La5YO9 (space group R3, #146) (under biaxial strain of +3.6% in the (0001) plane) was studied in PBE, where its harmonic mean of the directional hole effective masses equals 2.071 mₑ, its energy relative to the unstrained structure equals 26.03 meV/atom and its average in-plane stress (σ_xx + σ_yy)/2 (tensile > 0) equals 6.822 GPa.
WMoO6 (space group Fm-3m, #225) (under biaxial strain of -2.4% in the (001) plane) was studied in PBEsol (remark: doubtful: the gap is so narrow that the bands may be inverted), where its harmonic mean of the directional hole effective masses equals 1.613 mₑ.
Within PBEsol, Sc3YIn2Ga3N9 (space group P31m) (-3% uniaxial strain along [1-100], other dimensions held) (remark: doubtful) is found to have a harmonic mean of the directional hole effective masses of 0.613 mₑ.
NaMn2InTe4 (space group I-42m) (+4.5% uniaxial strain along [110], other dimensions held) was studied in r2SCAN (remark: doubtful), where its harmonic mean of the directional hole effective masses equals 3.871 mₑ.